| Crystal | Case | Theory | Remark | Energy of the activated complex relative to the reactant in the gas phase [eV] |
|---|---|---|---|---|
| reaction Ru(acac)2(CO)2* → Ru(acac)2(CO)* + CO* on Ru(10-15) precovered with 4.1 CH3 per nm² | 1.69 nm² cell, acac: acetylacetonate | rev-vdW-DF2 | this method missed its lab check on clean surfaces' barriers; any barrier to entering the layer is left out | -2.32 |
| reaction MoO2(acac)2* → MoO2(CH3C(O)CC(CH3)O)(acac)* + H* on Mo(110) precovered with 14.3 Zn per nm² | 1.75 nm² cell, acac: acetylacetonate | RPBE//rev-vdW-DF2 | - | 2.43 |